CdAc₂O₄ (I4/mmm, #139) by GGA-PBEsol (remark: without LO-TO splitting) -> highest-frequency Γ mode without LO–TO splitting 654 cm⁻¹
AuAl (P6/mmm) by MACE-MPA-0 (machine-learned potential) (remark: without LO-TO splitting) -> highest-frequency Γ mode without LO–TO splitting 313 cm⁻¹
Sc2ZrIn (P4/mmm), -2% biaxial strain in the (001) plane by PET-OMAD-S (machine-learned potential) (remark: doubtful: it relaxed to a cell whose proportions differ from the given one's by over 8%; without LO-TO splitting) -> highest-frequency Γ mode without LO–TO splitting 176 cm⁻¹
HgMn₃S₂Te₂ (R3m, #160) by GGA-PBEsol (remark: not the ground state; without LO-TO splitting) -> highest-frequency Γ mode without LO–TO splitting 309 cm⁻¹
MgSnTe₂ (R3̄m, #166), pressurized to 1.5 GPa by r²SCAN (remark: without LO-TO splitting) -> highest-frequency Γ mode without LO–TO splitting 257 cm⁻¹
BaPbTi₂O₆ (P4mm, #99) by GGA-PBEsol (remark: without LO-TO splitting) -> highest-frequency Γ mode without LO–TO splitting 751 cm⁻¹
BaMgTl₂Cl₆ (R3̄, #148), lattice fixed to that of SrMgTl₂Cl₆ by r²SCAN (remark: without LO-TO splitting) -> highest-frequency Γ mode without LO–TO splitting 294 cm⁻¹
Cs₂Pb₂I₂Cl₃Br (Amm2, #38), applied [100]–[001] shear of +5.4% by CAM-B3LYP (remark: without LO-TO splitting) -> highest-frequency Γ mode without LO–TO splitting 217 cm⁻¹
Zn₂HgO₃ (R3̄m, #166) by SevenNet-0 (machine-learned potential) (remark: without LO-TO splitting) -> highest-frequency Γ mode without LO–TO splitting 632 cm⁻¹
PbGe₂Si₅ (I4̄2m, #121) by HSE (remark: without LO-TO splitting) -> highest-frequency Γ mode without LO–TO splitting 495 cm⁻¹
Mg₃Zn₃Se₅Te (P3m1, #156) by r²SCAN (remark: without LO-TO splitting) -> highest-frequency Γ mode without LO–TO splitting 328 cm⁻¹
Y2In2Se5S (Cm), -4.5% uniaxial strain along [001] by rVV10 (remark: without LO-TO splitting) -> highest-frequency Γ mode without LO–TO splitting 273 cm⁻¹
Sc₂InAlN₄ (P3m1, #156), pressurized to 8 GPa by r²SCAN (remark: without LO-TO splitting) -> highest-frequency Γ mode without LO–TO splitting 777 cm⁻¹
RbCN (Pmmn) by MACE-MPA-0 (machine-learned potential) (remark: without LO-TO splitting) -> highest-frequency Γ mode without LO–TO splitting 2133 cm⁻¹
Ta₂MoN₃ (R32, #155), +2% strain along the [0001] axis, no transverse cell relaxation by HSE (remark: without LO-TO splitting) -> highest-frequency Γ mode without LO–TO splitting 578 cm⁻¹
Zn₅Hg₃S₈ (P3m1, #156) by r²SCAN (remark: without LO-TO splitting) -> highest-frequency Γ mode without LO–TO splitting 338 cm⁻¹